First-principles data

According to r²SCAN+D3(BJ), 2H-TaSe2 (+2.25% [1-100]/[0001] shear strain) has a computed energy band gap of 0.0 eV. Experiment gives unstrained TaSe2 (2H, P63/mmc) a band gap of 0 eV (a metal, no gap).
According to PBEsol, trigonal Cd3Mg3S4Se2 in P3m1 has an electron effective mass m* of 0.17 mₑ.